DFT results

LC-ωPBE-D3(BJ)/SMD//B3LYP-D4 gives the aqueous cleavage of the Si-C bond of Si(OH)3-C≡CH (a cluster model of a low-k film, as made or after a plasma) by HF (3 further explicit waters, etchant at 1 mol/L, associative path) (remark: this method missed its lab check; the change with temperature is unreliable) a base-10 logarithm of the per-bond Eyring rate in s⁻¹ at 80 °C and an etchant concentration of 1 mol L⁻¹ of -2.4.
PBE0-D3(BJ)//ωB97X-D3(BJ) predicts that the gas-phase dissociative electron attachment e⁻ + Sb(vinyl)Cl2 → Sb(vinyl)Cl + Cl⁻ (remark: not checked against measurements) has a thermochemical threshold at 0 K of -0.19 eV.
binary-encounter-Bethe (BEB) theory on Hartree-Fock orbitals with an ωB97M-V threshold predicts that gaseous BiH2 (name: bismuth dihydride) (remark: not checked against measurements) has a peak electron-impact total ionization cross section (TICS) of 6.25 Å² and an energy of the electron-impact ionisation cross-section maximum of 48 eV.
CCSD(T)//ωB97X-D3(BJ) gives the gas-phase ion-pair formation e⁻ + InH3(PMe3) → InH2(PMe3)⁺ + H⁻ + e⁻ (remark: not checked against measurements) a thermochemical threshold at 0 K of 7.69 eV.
LAK on r2SCAN geometries predicts that an O atom (bonded to 2 In, 1 Ga and 1 Zn at 1.82 to 2.45 Å) in amorphous indium gallium zinc oxide with an atomic ratio of In:Ga:Zn = 2:1:1 (defect-free, quenched sample 5) (remark: such values missed their lab check; a learned potential made the glass; the sign means little, as η is near 1) has a ¹⁷O C_Q of -2.77 MHz.
r2SCAN predicts that S(O) in baddeleyite-type hafnium(IV) oxide (on the O site with 3 Hf neighbours at a mean 2.08 Å, net spin 0 μB at charge +4 and 1 μB at charge +3, in a metastable form at charge +3) (remark: it has rearranged away from the named sites; the same atoms are lower as another defect; one charge is never the lowest (negative U); the host also self-traps holes; such barriers missed their lab check, and real ones can be far lower) has a classical hole capture barrier at charge +3 from the configuration coordinate diagram of 0.25 eV and a Marcus barrier for hole capture in charge state +3 of 0.10 eV.
HSE06 on r2SCAN+rVV10 geometries predicts that a stack of MoSe2, WSe2 and WSe2 (bottom to top) in AbA BaB CbC stacking (sites lettered from the bottom, anions in capitals, strained to a common lattice) (remark: not checked against measurements) has a zone-center VBM energy with the top-side vacuum level set to zero of -5.290 eV, a contribution of layer 1 from the bottom to the valence band maximum of 14 %, a contribution of layer 2 from the bottom to the valence band maximum of 62 %, a contribution of layer 3 from the bottom to the valence band maximum of 23 %, an E_CBM(K) − E_vac (top side) of -3.736 eV and a contribution of layer 1 from the bottom to the conduction band minimum of 100 %.
r2SCAN molecular dynamics gives the recoil ejection of F from the surface of clean Si(100)-p(2×2) buckled-dimer surface after addition of 6.8 HF per nm² (kick along the outward normal to the F atom, which has 1 F-Si bond to the surface and is outermost, 1.18 nm² cell at 0 K, one trajectory after a recoil of 8.629 eV) a mag. moment on the F (atomic spheres, 75.25 fs) of 0.59 μ_B.